First-principles data

Within r2SCAN (our DFT code, cutoff ev: 600, free layers: 2, k points: 12, layers: 4), oxygen on a monolayer of Re on Rh on Re(0001) at -1% strain is found to have a O adsorption energy at 1/4 ML of -3.74 eV and a upright O vibration at 1/4 ML of 533 cm⁻¹.
Within r2SCAN (our DFT code, four layers), oxygen on a monolayer of Ir on Pd(111) at +0.5% strain is found to have a O adsorption energy at 1/4 ML of -2.46 eV and a change in work function at 1/4 ML of 0.10 eV.
Within HSE06 (VASP, free layers: 2, k points: 12, layers: 4), the Pd/Rh/Ru(0001) surface (one Pd layer) with adsorbed oxygen is found to have a O adsorption energy at 1/4 ML of -0.54 eV and a change in work function at 1/4 ML of 0.93 eV.
oxygen on Nb(110) at +1.5% strain was studied in the mean of r2SCAN and BEEF-vdW, where its O adsorption energy at 1/4 ML equals -4.90 eV, its O adsorption energy from 1/4 to 1/2 ML equals -4.64 eV, its O adsorption energy from 1/2 to 1 ML equals -3.95 eV, its change in work function at 1/4 ML equals -0.10 eV, its upright O vibration at 1/4 ML equals 461 cm⁻¹ and its energy of swapping the top two layers under oxygen equals 0.00 eV/atom.
O/Ni(111) at +2% strain was studied in r2SCAN (our DFT code, free layers: 2, k points: 12, layers: 4), where its O adsorption energy at 1/4 ML equals -2.70 eV.
Within the mean of r2SCAN and BEEF-vdW, oxygen on a monolayer of Y on Lu(0001) at +2% strain is found to have a O adsorption energy at 1/4 ML of -6.19 eV and an energy of swapping the top two layers under oxygen of -0.017 eV/atom.
Within HSE06 (our DFT code), an oxygen adlayer on a Co(0001) slab at +1% strain with the second metal layer replaced by Ni is found to have a O adsorption energy at 1/4 ML of -2.42 eV and a change in work function at 1/4 ML of 0.67 eV.
Within the mean of r2SCAN and BEEF-vdW, O/Re(0001) at -3% strain is found to have a O adsorption energy at 1/4 ML of -3.32 eV and an energy of swapping the top two layers under oxygen of 0.00 eV/atom.
Within r2SCAN (VASP, free layers: 2, k points: 12, layers: 4), oxygen adsorbed on Pt(111) with a subsurface Cu layer is found to have a O adsorption energy at 1/4 ML of -0.91 eV and a O adsorption energy from 1/4 to 1/2 ML of -0.32 eV.
Within RPA (VASP, free layers: 2, layers: 4), the Al/Ag/Au(111) surface (one Al layer) with adsorbed oxygen is found to have a O adsorption energy at 1/4 ML of -4.12 eV.
O/Zr(0001) at +1% strain was studied in r2SCAN (VASP, free layers: 2, k points: 12, layers: 4), where its O adsorption energy at 1/4 ML equals -6.35 eV.
an oxygen adlayer on a Ru(0001) slab at +2% strain with the second metal layer replaced by Rh was studied in r2SCAN (VASP, free layers: 2, k points: 12, layers: 4), where its O adsorption energy at 1/4 ML equals -3.15 eV and its upright O vibration at 1/4 ML equals 460 cm⁻¹.
oxygen on a monolayer of Fe on Fe on V(110) at -3% strain was studied in the mean of r2SCAN and BEEF-vdW, where its O adsorption energy at 1/4 ML equals -2.97 eV, its change in work function at 1/4 ML equals 0.45 eV and its energy of swapping the top two layers under oxygen equals 0.00 eV/atom.
Within BEEF-vdW (Quantum ESPRESSO, free layers: 2, k points: 12, layers: 4), oxygen on Pt(111) at -1% strain is found to have a O adsorption energy at 1/4 ML of -0.89 eV.
Within the mean of r2SCAN and BEEF-vdW, oxygen on a monolayer of Cu on Cu on Co(0001) at +3% strain is found to have a O adsorption energy at 1/4 ML of -1.66 eV, a O adsorption energy from 1/4 to 1/2 ML of -0.24 eV, a O adsorption energy from 1/2 to 1 ML of 1.17 eV and an energy of swapping the top two layers under oxygen of 0.00 eV/atom.
Within the mean of r2SCAN and BEEF-vdW, oxygen adsorbed on Tc(0001) with a subsurface Cu layer is found to have a O adsorption energy at 1/4 ML of -3.81 eV, a O adsorption energy from 1/4 to 1/2 ML of -3.73 eV, a O adsorption energy from 1/2 to 1 ML of -3.12 eV, a change in work function at 1/4 ML of -0.01 eV, a upright O vibration at 1/4 ML of 474 cm⁻¹ and an energy of swapping the top two layers under oxygen of 0.17 eV/atom.